Computed values

When KYS₂ [R3̄m] (at 2 GPa) is calculated with HSE06@PBE, the calculated direct band gap is 4.021 eV.